DFT results

## PdPtBi₂O₈ (P2/m, No. 10)
PBEsol results
shortest distance from O to its first shell of neighbours: 1.965 Å
longest distance from O to its first shell of neighbours: 2.393 Å

## C₆H₄N₂O (P2₁/c, No. 14)
HSE06+D3 results
shortest distance from O to its first shell of neighbours: 1.283 Å
longest distance from O to its first shell of neighbours: 1.283 Å